DFT results

DFT (PBEsol) run on tetragonal BaAg2PtAu in No. 107 finished: volume = 22.3 Å³/atom
DFT (PBEsol) run on tetragonal TiTaMoRu in No. 99 (remark: without LO-TO splitting) finished: highest-frequency Γ mode without LO–TO splitting = 307 cm⁻¹